Computed values

PET-OMAD-S (machine-learned potential) gives In4Sb3P in P-43m an average volume per atom of 32.1 Å³/atom. HSEsol gives Fe$_7$Pt in Im$\bar{3}$m an average volume per atom of 12.3 Å³/atom.